Relaxed structures from a DFT study of B on Al's site at the As core of the 90° Shockley partial in AlAs (F-43m)

They can include metastable forms and reference structures, such as a clean host or a free molecule. Learned potentials proposed many of the starting structures, and made any amorphous part.

The defect in the dipole's cell (Al287As288B, charge -2), relaxed in r2SCAN:
576
Lattice="19.6482 -19.728 0.0167 22.0094 19.728 -0.0284 0 0 16.0645" pbc="T T T"
As 20.434 -16.856 0.028
Al 22.732 -16.031 0.026
As 15.682 -13.556 0.026
As 22.63 -13.57 0.015
Al 18.004 -12.734 0.022
As 10.991 -10.287 0.026
As 17.978 -10.269 0.015
Al 13.322 -9.436 0.007
Al 20.301 -9.449 0.009
As 20.339 -6.986 0.006
Al 29.494 -6.263 0.005
Al 22.661 -6.158 0
Al 8.609 -6.135 0.024
Al 15.716 -6.148 0.004
As 8.514 -3.676 0.027
As 36.168 -3.677 0.039
Al 3.8 -2.871 0.023
Al 18.218 -2.866 0
Al 31.724 -2.856 0.046
Al 38.446 -2.852 0.024
As 38.051 -0.404 0.01
Al 1.083 0.412 0.033
Al 7.929 0.397 0.048
As 21.214 2.878 -0.009
As 35.474 2.864 0.042
Al 30.725 3.448 0.027
Al 23.554 3.702 -0.011
Al 37.791 3.704 0.014
Al 16.697 3.765 -0.004
As 30.694 5.993 0.006
As 16.758 6.208 0.002
As 23.649 6.166 -0.005
Al 32.994 6.94 0.008
Al 19.053 7.017 -0.004
Al 25.987 6.966 -0.002
As 26.007 9.436 0
As 19.059 9.471 0.003
Al 14.446 10.247 0.019
Al 21.363 10.291 -0.003
Al 28.339 10.251 0.011
As 28.3 12.724 0.001
As 21.308 12.751 -0.001
Al 16.66 13.584 0.012
Al 23.619 13.566 -0.003
As 23.496 16.025 -0.008
As 3.425 -0.423 0.086
Al 35.639 0.393 0.078
As 14.399 12.692 0.055
Al 13.985 0.617 0.252
Al 11.658 0.604 1.363
As 12.259 -3.579 1.865
Al 24.403 0.411 1.935
As 10.978 2.932 1.924
As 16.979 -16.839 2.039
Al 19.287 -16.019 2.037
As 19.176 -13.558 2.027
As 26.069 -13.531 1.995
Al 14.494 -12.745 2.036
Al 21.486 -12.74 2.022
As 14.485 -10.264 2.024
As 21.45 -10.28 2.016
As 28.338 -10.281 1.992
Al 23.756 -9.452 2.012
Al 30.653 -9.516 2.002
Al 9.831 -9.417 2.036
Al 16.819 -9.439 2.025
As 30.63 -7.089 2
As 16.86 -6.97 2.025
As 23.782 -6.998 2.008
As 9.84 -6.918 2.029
Al 19.198 -6.153 2.016
Al 26.093 -6.19 1.999
Al 12.19 -6.065 1.959
As 5.023 -3.68 2.037
As 19.337 -3.691 2.019
As 26.19 -3.738 1.993
Al 21.681 -2.856 2.002
Al 28.495 -2.916 1.99
Al 14.705 -2.815 1.988
As 29.064 -0.532 1.956
As 22.038 -0.407 1.992
Al 17.558 0.413 2.031
Al 39.27 0.426 1.981
As 4.23 2.865 2.013
As 17.779 2.876 2.003
As 24.724 2.867 1.985
Al 27.113 3.641 1.979
Al 34.237 3.624 2.049
Al 6.493 3.749 1.972
Al 20.085 3.71 2.002
Al 13.244 3.798 1.97
As 27.164 6.12 1.996
As 34.176 6.115 2.021
As 13.301 6.234 2.001
As 20.184 6.173 2.003
Al 29.527 6.888 2.015
Al 8.718 7.009 1.958
Al 15.606 7.004 2.008
Al 22.498 6.999 2.002
As 15.605 9.449 2.019
As 29.53 9.397 2.01
As 22.521 9.463 2.006
Al 17.894 10.288 2.005
Al 24.843 10.281 2.005
As 17.837 12.745 2.002
As 24.804 12.748 2.006
Al 20.132 13.569 2.004
Al 27.128 13.581 2.009
As 20.002 16.025 1.992
Al 22.294 16.852 1.993
As 21.956 19.306 1.991
Al 32.882 -6.185 2.059
As 32.787 -3.73 2.101
Al 7.35 -2.799 2.069
Al 35.027 -2.822 2.065
As 15.28 -0.42 2.064
As 34.477 -0.418 2.108
Al 31.754 0.245 2.149
Al 4.635 0.416 2.068
As 31.885 2.734 2.109
As 7.018 -0.349 2.188
As 11.8 -0.389 3.682
Al 27.815 0.35 3.832
Al 11.2 -2.761 3.934
Al 35.853 0.421 3.931
As 20.444 -16.854 4.043
Al 22.744 -16.03 4.041
As 22.633 -13.572 4.03
As 15.698 -13.548 4.039
Al 18.018 -12.73 4.036
Al 24.931 -12.746 4.019
As 10.994 -10.276 4.044
As 17.988 -10.267 4.029
As 24.886 -10.295 4.016
Al 27.19 -9.496 4.005
Al 13.318 -9.399 4.024
Al 20.308 -9.448 4.024
As 27.183 -7.061 4.008
As 20.347 -6.988 4.02
As 13.338 -6.907 4.002
Al 29.497 -6.334 4.012
Al 22.664 -6.156 4.013
Al 15.699 -6.118 4.031
Al 8.681 -6.015 4.039
As 29.49 -3.928 3.983
As 15.805 -3.651 4.039
As 22.795 -3.698 4.009
As 36.238 -3.724 4.016
As 8.709 -3.496 4.048
Al 3.778 -2.881 4.035
Al 25.12 -2.874 3.992
Al 18.192 -2.846 4.023
As 3.428 -0.427 4.028
As 25.468 -0.427 3.963
As 38.203 -0.406 4.005
Al 1.101 0.416 4.012
Al 14.099 0.394 4.039
Al 20.935 0.426 4.025
As 28.256 2.799 4.005
As 14.334 2.867 3.964
As 21.226 2.882 4.007
As 35.496 2.877 4.041
As 7.571 3.008 4.006
Al 16.632 3.695 4.002
Al 23.565 3.705 3.99
Al 37.81 3.717 4.019
Al 9.873 3.781 3.954
As 9.864 6.227 3.96
As 16.726 6.157 4.012
As 23.662 6.173 4.004
Al 12.161 7.021 4.004
Al 19.028 6.988 4.008
Al 26 6.984 3.999
Al 33 6.956 4.026
As 19.045 9.449 4.008
As 12.15 9.456 4.008
As 26.029 9.462 4.008
Al 14.449 10.26 4.017
Al 21.351 10.277 4.012
Al 28.366 10.292 4.008
As 14.411 12.705 4.024
As 21.299 12.738 4.01
As 28.36 12.788 4.009
Al 16.69 13.553 4.015
Al 23.609 13.557 4.011
As 23.48 16.016 4.003
Al 18.854 16.865 4.004
As 18.589 -0.404 4.08
Al 30.68 3.539 4.091
As 30.677 6.05 4.057
Al 31.704 -3.032 4.2
Al 8.041 0.605 4.283
As 31.316 -0.618 4.681
Al 10.366 0.598 5.389
As 28.994 -0.606 5.744
As 10.987 2.932 5.941
As 19.178 -13.559 6.047
As 26.067 -13.53 6.042
Al 14.521 -12.719 6.044
Al 21.489 -12.741 6.04
As 21.451 -10.279 6.034
As 28.34 -10.28 6.014
As 14.497 -10.246 6.029
Al 23.758 -9.452 6.022
Al 30.65 -9.5 6.036
Al 9.832 -9.405 6.047
Al 16.83 -9.434 6.035
As 30.643 -7.067 6.039
As 16.871 -6.971 6.027
As 23.783 -6.997 6.022
As 9.839 -6.91 6.046
Al 19.207 -6.153 6.027
Al 26.096 -6.2 6.015
Al 12.187 -6.059 6.029
As 4.997 -3.712 6.036
As 19.346 -3.695 6.02
As 26.185 -3.748 6.008
As 12.248 -3.57 6.03
Al 28.506 -3.014 5.975
Al 21.688 -2.857 6.016
Al 35.133 -2.919 6.04
Al 7.311 -2.816 6.04
As 34.901 -0.455 5.979
As 22.066 -0.411 6.019
Al 24.401 0.432 5.981
Al 39.343 0.432 6.005
As 4.219 2.869 6.04
As 17.756 2.874 6.016
As 24.707 2.885 6.006
Al 6.492 3.748 6.039
Al 13.274 3.728 5.981
Al 20.075 3.704 6.01
Al 27.074 3.68 5.982
As 13.295 6.181 5.998
As 20.177 6.17 6.017
As 27.151 6.151 6.014
As 34.208 6.163 6.037
Al 8.72 7.004 5.98
Al 15.593 6.993 6.015
Al 22.496 6.991 6.012
Al 29.498 6.955 6.033
As 15.597 9.444 6.023
As 29.519 9.443 6.027
As 22.516 9.455 6.019
Al 17.898 10.263 6.018
Al 24.839 10.269 6.018
As 17.852 12.715 6.013
As 24.792 12.734 6.019
Al 20.142 13.56 6.021
Al 27.117 13.556 6.015
As 20.022 16.019 6.013
Al 22.313 16.853 6.019
As 22.032 19.315 6.019
As 16.977 -16.841 6.059
Al 19.289 -16.022 6.055
Al 32.943 -6.282 6.081
As 32.915 -3.852 6.137
Al 14.665 -2.789 6.066
As 6.738 -0.416 6.113
Al 4.46 0.404 6.08
Al 17.39 0.425 6.073
As 31.979 2.805 6.142
Al 34.302 3.693 6.057
As 15.002 -0.344 6.187
Al 32.652 0.416 6.426
As 10.215 -0.408 7.691
Al 10.831 -2.788 7.945
As 25.593 -0.415 7.94
Al 27.997 0.403 7.869
As 22.639 -13.563 8.05
Al 24.927 -12.702 8.037
As 17.984 -10.264 8.048
As 24.9 -10.252 8.033
Al 27.212 -9.454 8.021
Al 13.327 -9.424 8.041
Al 20.307 -9.445 8.042
As 20.345 -6.981 8.039
As 27.23 -7.002 8.025
As 13.368 -6.95 8.016
Al 22.667 -6.153 8.031
Al 29.541 -6.215 8.038
Al 15.718 -6.142 8.037
As 29.609 -3.754 8.027
As 36.27 -3.785 8.035
As 15.855 -3.685 8.03
As 22.805 -3.69 8.025
Al 18.217 -2.861 8.032
Al 25.136 -2.857 8.007
As 18.601 -0.418 8.024
As 38.278 -0.427 8.033
Al 20.927 0.429 8.008
Al 35.971 0.4 7.967
As 7.632 2.873 8.021
As 21.214 2.885 8.022
As 28.269 2.851 7.982
As 14.414 3.016 8.014
Al 23.553 3.709 8.015
Al 37.81 3.712 8.046
Al 9.888 3.762 7.955
Al 16.697 3.769 8.025
As 9.858 6.206 7.984
As 16.756 6.213 8.026
As 23.648 6.171 8.026
Al 12.164 6.983 8.008
Al 19.054 7.019 8.028
Al 25.986 6.973 8.028
Al 33 6.972 8.04
As 12.155 9.421 8.015
As 26.004 9.441 8.033
As 19.056 9.474 8.035
Al 14.455 10.224 8.045
Al 21.363 10.288 8.031
Al 28.336 10.256 8.044
As 21.307 12.748 8.036
As 28.297 12.728 8.034
Al 16.71 13.499 8.031
Al 23.619 13.563 8.033
As 23.495 16.022 8.034
Al 18.875 16.836 8.034
As 20.441 -16.855 8.068
Al 22.738 -16.027 8.062
As 15.69 -13.55 8.058
Al 18.014 -12.73 8.055
As 10.993 -10.263 8.061
Al 8.606 -6.131 8.059
As 8.51 -3.673 8.061
Al 3.801 -2.875 8.061
As 3.437 -0.425 8.133
Al 1.102 0.414 8.093
Al 7.92 0.396 8.082
As 35.493 2.841 8.063
Al 30.664 3.627 8.081
As 30.667 6.111 8.051
As 14.425 12.665 8.08
Al 31.929 -3.025 8.205
Al 13.984 0.616 8.284
As 32.496 -0.624 8.705
Al 11.657 0.602 9.394
As 34.744 -0.606 9.84
As 12.258 -3.577 9.897
As 28.877 -0.472 9.945
As 26.069 -13.53 10.028
As 21.454 -10.276 10.048
As 28.337 -10.28 10.026
Al 30.651 -9.522 10.035
Al 23.762 -9.445 10.044
As 30.637 -7.091 10.036
As 23.792 -6.988 10.038
Al 19.197 -6.154 10.047
Al 26.104 -6.177 10.03
Al 12.19 -6.063 9.993
As 19.337 -3.691 10.048
As 26.206 -3.717 10.019
Al 21.681 -2.853 10.028
Al 28.519 -2.925 10.026
Al 14.705 -2.813 10.021
As 22.049 -0.404 10.015
Al 24.414 0.423 9.964
As 4.231 2.865 10.05
As 10.978 2.929 9.955
As 17.78 2.88 10.035
As 24.719 2.875 10.016
Al 6.494 3.749 10.006
Al 20.086 3.714 10.037
Al 27.097 3.658 10.025
Al 13.244 3.795 10.002
As 27.158 6.133 10.035
As 34.159 6.089 10.042
As 13.302 6.229 10.033
As 20.182 6.177 10.039
Al 8.718 7.008 9.991
Al 15.609 6.995 10.04
Al 22.499 6.998 10.039
As 22.519 9.463 10.043
Al 24.842 10.279 10.045
As 24.801 12.747 10.046
Al 27.126 13.578 10.047
Al 22.301 16.849 10.046
As 16.985 -16.842 10.077
Al 19.294 -16.018 10.075
As 19.178 -13.558 10.063
Al 14.483 -12.759 10.065
Al 21.488 -12.737 10.056
As 14.479 -10.274 10.055
Al 9.831 -9.411 10.076
Al 16.815 -9.444 10.056
As 16.858 -6.974 10.057
As 9.84 -6.913 10.064
Al 32.928 -6.308 10.128
As 5.02 -3.682 10.078
Al 35.139 -3.034 10.059
Al 7.347 -2.8 10.106
As 15.283 -0.418 10.097
Al 4.633 0.415 10.117
Al 17.561 0.416 10.063
Al 39.284 0.428 10.078
As 31.79 2.796 10.127
Al 34.21 3.59 10.058
Al 29.511 6.922 10.084
As 15.609 9.437 10.053
As 29.524 9.42 10.057
Al 17.899 10.276 10.051
As 17.844 12.732 10.066
Al 20.138 13.558 10.05
As 20.009 16.016 10.058
As 21.965 19.304 10.062
As 32.889 -3.882 10.243
As 7.015 -0.35 10.227
Al 31.128 0.423 10.416
As 11.802 -0.39 11.713
Al 27.765 0.379 11.941
As 24.889 -10.289 12.048
Al 27.193 -9.485 12.037
As 20.342 -6.993 12.05
As 27.191 -7.044 12.038
As 13.336 -6.915 12.033
Al 29.506 -6.307 12.04
Al 22.659 -6.159 12.043
As 29.513 -3.884 12.02
As 22.788 -3.7 12.034
Al 25.11 -2.875 12.024
Al 11.202 -2.761 11.967
As 25.437 -0.425 12.01
As 38.035 -0.414 12.025
Al 35.622 0.406 12.037
As 28.247 2.813 12.05
As 14.335 2.866 11.997
As 21.228 2.88 12.04
As 35.462 2.86 12.047
As 7.572 3.006 12.038
Al 16.633 3.694 12.036
Al 23.567 3.7 12.036
Al 37.794 3.694 12.043
Al 9.873 3.778 11.986
As 9.862 6.222 11.991
As 16.726 6.155 12.048
As 23.662 6.168 12.041
Al 12.16 7.012 12.035
Al 19.028 6.989 12.048
Al 26.001 6.976 12.049
As 12.149 9.445 12.039
As 26.028 9.456 12.048
As 28.36 12.788 12.049
As 20.445 -16.854 12.083
Al 22.745 -16.028 12.077
As 15.678 -13.569 12.07
As 22.633 -13.57 12.063
Al 18.003 -12.742 12.068
Al 24.932 -12.742 12.052
As 10.993 -10.291 12.075
As 17.979 -10.278 12.06
Al 20.301 -9.455 12.055
Al 13.314 -9.409 12.057
Al 15.697 -6.122 12.063
Al 8.681 -6.017 12.076
As 15.806 -3.654 12.07
As 36.219 -3.722 12.134
As 8.711 -3.498 12.081
Al 3.775 -2.881 12.078
Al 18.193 -2.847 12.054
As 3.418 -0.427 12.078
As 18.595 -0.405 12.11
Al 1.086 0.414 12.081
Al 14.101 0.393 12.072
Al 20.945 0.423 12.058
As 30.671 6.042 12.114
Al 32.994 6.937 12.064
As 19.043 9.451 12.059
Al 14.46 10.215 12.068
Al 21.349 10.277 12.053
Al 28.363 10.294 12.059
As 14.43 12.646 12.105
As 21.296 12.739 12.06
Al 16.686 13.545 12.083
Al 23.607 13.556 12.053
As 23.476 16.016 12.056
Al 18.829 16.865 12.058
Al 31.736 -2.989 12.236
Al 30.683 3.528 12.187
Al 8.047 0.605 12.316
As 31.326 -0.538 12.7
Al 10.371 0.598 13.422
As 28.944 -0.606 13.832
As 28.333 -10.288 14.044
Al 26.082 -6.203 14.046
As 26.155 -3.752 14.037
Al 28.471 -3.018 14.024
As 10.988 2.932 13.973
As 17.756 2.871 14.049
As 24.71 2.873 14.049
Al 13.275 3.728 14.014
Al 20.076 3.698 14.045
As 13.296 6.18 14.031
Al 8.717 6.999 14.01
Al 22.496 6.986 14.049
As 16.955 -16.847 14.088
Al 19.273 -16.03 14.085
As 19.166 -13.567 14.078
As 26.064 -13.533 14.073
Al 14.496 -12.751 14.079
Al 21.479 -12.747 14.071
As 14.484 -10.271 14.06
As 21.443 -10.286 14.065
Al 23.75 -9.457 14.053
Al 30.641 -9.509 14.061
Al 9.831 -9.419 14.082
Al 16.819 -9.448 14.067
As 30.619 -7.081 14.065
As 16.865 -6.982 14.057
As 23.771 -7.003 14.052
As 9.84 -6.921 14.078
Al 32.911 -6.291 14.116
Al 19.201 -6.16 14.058
Al 12.187 -6.065 14.061
As 5.001 -3.712 14.071
As 19.343 -3.701 14.051
As 12.249 -3.575 14.061
Al 21.686 -2.863 14.05
Al 7.315 -2.816 14.073
Al 14.666 -2.792 14.098
Al 34.991 -2.837 14.101
As 6.746 -0.416 14.147
As 22.062 -0.418 14.057
As 34.485 -0.357 14.066
Al 4.47 0.405 14.113
Al 17.393 0.422 14.104
Al 24.399 0.42 14.055
Al 39.195 0.416 14.059
As 32.026 2.52 14.128
As 4.221 2.869 14.072
Al 34.257 3.617 14.09
Al 6.493 3.747 14.071
Al 27.085 3.653 14.06
As 27.156 6.131 14.06
As 34.183 6.105 14.065
As 20.178 6.164 14.052
Al 29.508 6.928 14.098
Al 15.596 6.985 14.058
As 15.601 9.433 14.079
As 29.522 9.423 14.07
As 22.518 9.451 14.055
Al 17.891 10.278 14.067
Al 24.84 10.266 14.055
As 17.837 12.737 14.087
As 24.795 12.731 14.054
Al 20.128 13.575 14.065
Al 27.118 13.557 14.051
As 19.991 16.038 14.071
Al 22.287 16.862 14.061
As 21.932 19.318 14.054
As 32.836 -3.87 14.187
As 15.003 -0.346 14.219
B 32.446 0.329 14.22
As 10.222 -0.409 15.722
As 31.465 -0.431 15.886
As 13.365 -6.959 16.047
Al 10.835 -2.79 15.976
As 25.593 -0.427 16.009
Al 28.058 0.312 15.986
Al 20.923 0.423 16.046
As 28.293 2.784 16.034
As 14.414 3.016 16.048
Al 9.89 3.764 15.987
As 9.858 6.207 16.015
Al 12.164 6.988 16.039
As 12.151 9.426 16.045
Al 24.919 -12.713 16.068
As 24.884 -10.269 16.064
Al 27.193 -9.479 16.052
As 27.19 -7.039 16.055
As 29.51 -3.843 16.056
As 15.854 -3.69 16.062
As 22.795 -3.698 16.06
Al 25.123 -2.857 16.052
As 18.597 -0.423 16.057
As 7.635 2.873 16.052
